First-principles data

r²SCAN gives rhombohedral Rh<sub>3</sub>PtAl<sub>4</sub> (space group R-3m, No. 166) a heat of formation of -1.1 eV per atom.